[r2SCAN+rVV10] Ru4HfBa6CsO18 in P3m1: cell volume per atom = 15.3 Å3/atom
[r2SCAN+rVV10] bismuth sulfide BiS2 in C2/m: calculated direct band gap = 1.54 eV
[r2SCAN] Na7Be8MnSiO32As7 (010) surface in P1: γ_surf = 0.71 J/m²
[r2SCAN] chromium rhodium oxide Cr2RhO6 in P4_2/mnm: bulk modulus K = 253 GPa
[r2SCAN+rVV10] ordered Mg0.5Cd0.5S (100) surface in P4_12_12: ionisation energy = 6.66 eV
[r2SCAN] manganese uranium nitride MnU2N3 in Immm: maximum atomic magnetic moment μ_max = 2.29 Bohr magnetons, μ0M = 0.23 T, magnitude of the spin polarization at the Fermi level = 71 %
[r2SCAN] tantalum aluminum boride TaAlB4 in Cmcm, treated as non-magnetic: cell volume per atom = 8.8 Å3/atom
[r2SCAN+rVV10] CaZnPbAs2 in R3m, (11-20) surface: γ_surf = 0.88 J/m²
[r2SCAN] calcium nickel germanide Ca3Ni20Ge6 in Fm-3m: formation energy per atom = -0.13 eV/atom
[the study of adsorption in the RPA (on RPBE's orbitals and r2SCAN+rVV10's structures)] Pt-Cu-Zn compound PtCuZn2 in I4/mmm, (112) facet, sites: 1: E_ads(H) from the RPA = -0.21 eV
[the study of adsorption in HSE06 (starting from r2SCAN+rVV10's structures)] thorium rhodium arsenide ThRh2As in P2_1/c, (10-1) facet: HSE06 adsorption energy of C = 2.38 eV
[r2SCAN] Ti2La2Si2O11 in P2_1/c: calculated direct band gap = 2.35 eV, calculated band gap with SOC = 2.35 eV
[r2SCAN+rVV10] bismuth tin selenide Bi2Sn3Se6 in R-3m: ρ = 6.74 g/cm3, energy relative to the most stable decomposition products = 21 meV/atom, crystal binding energy relative to isolated atoms = 3.30 eV/atom [experimental value: Bi2Sn3Se6 (orthorhombic): density 6.883 g/cm³ (calculated from X-ray cell)]
[r2SCAN] barium gallium iridium oxide Ba2GaIrO2 in P4/nmm: shear modulus G = 34 GPa, Young's modulus of elasticity = 90 GPa
[r2SCAN+rVV10] Ba2InN in Cmcm: cell volume per atom = 29.5 Å3/atom
[r2SCAN] ordered In0.25Al0.75Sb in Pmc2_1: optical dielectric constant calculated with r2SCAN = 10.79
[r2SCAN] Fe-Ni-Cu compound FeNi8Cu6 in P-3m1: bulk modulus K = 191 GPa
[LDA] KRh6As4 in P-6m2: net magnetic moment μ = 0.00 μ_B/atom
[r2SCANh] magnesium zinc nickel oxide Mg7Zn3Ni5O15 in P1: cell volume per atom = 9.2 Å3/atom
[r2SCAN+rVV10] rubidium scandium telluride Rb2Sc6Te9 in P-62m: ρ = 4.82 g/cm3, energy relative to the most stable decomposition products = 19 meV/atom, crystal binding energy relative to isolated atoms = 4.35 eV/atom, DOS at EF = 0.41 per eV per atom
[r2SCANh] platinum tin sulfide Pt35SnS36 in Pmm2: formation energy per atom = -0.60 eV/atom
[HSE06] magnesium scandium oxide Mg2Sc2O5 in Cmcm: calculated electronic band gap = 5.40 eV
[r2SCAN+rVV10] Mo-Tc-Tl compound Mo6Tc3Tl in P4/nmm: cell volume per atom = 16.2 Å3/atom
[r2SCAN] LaCaLiTeO6 (010) surface in Pc: γ_surf = 1.05 J/m²
[r2SCAN] yttrium silicide Y3Si2 in R-3: net magnetic moment μ = 0.00 μ_B/atom
[HSE06] Ga2MgSiAs4 in I-42m: cell volume per atom = 23.2 Å3/atom
[r2SCAN] Sr23HgSi8O40 in P4: ρ = 4.96 g/cm3, energy relative to the most stable decomposition products = 19 meV/atom, crystal binding energy relative to isolated atoms = 5.82 eV/atom
[r2SCAN+rVV10] orthorhombic PdS2 in Pbca: formation energy per atom = -0.34 eV/atom [experimental value: formation enthalpy -81.2 kJ/mol (298 K)]
[r2SCAN+rVV10] Sr-Sn-Bi compound SrSnBi2 in P4/mmm: cell volume per atom = 30.6 Å3/atom
[r2SCAN+rVV10] AlCdBS4 (121) surface in I-4: γ_surf = 0.66 J/m²
[r2SCAN] bismuth ruthenium oxide Bi5Ru2O12 in C2/m, (10-1) facet: ionisation energy = 4.38 eV
[r2SCAN] SrSiP2 in P41212: ρ = 3.21 g/cm3, energy relative to the most stable decomposition products = -14 meV/atom, crystal binding energy relative to isolated atoms = 4.16 eV/atom